{"formula": "Hf5CuSb3", "sg": "P63/mcm", "case": "r2SCAN-optimized geometry", "xc": "HSE06 + Boltzmann transport with a constant relaxation time", "remark": "the same calculation in r2SCAN missed its lab check on Hall coefficients for a constant mean free path; so anisotropic that a polycrystal's value can lie far from the mean", "ordinary Hall coefficient for B ∥ a and ωcτ ≪ 1 at 295 K (RH < 0 for electrons) [×10⁻¹⁰ m³/C]": 4.49, "295 K low-field ordinary Hall coefficient (B along c, electrons negative, holes positive) [×10⁻¹⁰ m³/C]": -19.8, "direction-averaged initial slope dρ_H/dB of the ordinary Hall resistivity at 295 K (negative if electron-like) [×10⁻¹⁰ m³/C]": -3.60}
{"formula": "TaReSi", "sg": "Ima2", "case": "r²SCAN geometry, c < a < b setting", "xc": "r2SCAN + spin-orbit coupling + Boltzmann transport with a constant mean free path", "remark": "the same calculation in r2SCAN missed its lab check", "ordinary Hall coefficient for B ∥ a and ωcτ ≪ 1 at 295 K (RH < 0 for electrons) [×10⁻¹⁰ m³/C]": 12.7, "ordinary low-field Hall coefficient RH for B ∥ b at 295 K (negative for electrons) [×10⁻¹⁰ m³/C]": -6.46, "295 K low-field ordinary Hall coefficient (B along c, electrons negative, holes positive) [×10⁻¹⁰ m³/C]": 3.17, "direction-averaged initial slope dρ_H/dB of the ordinary Hall resistivity at 295 K (negative if electron-like) [×10⁻¹⁰ m³/C]": 3.13}